| crystal | symmetry | case | functional | remark | calculated band gap [eV] |
|---|---|---|---|---|---|
| F8 Ni2 Pt1 | C2/m | - | HISS | not the ground state | 5.34 |
| N1 O2 Zr5(100) | C2/c | 10.1-Å-thick slab | HSE06 | - | 0.00 |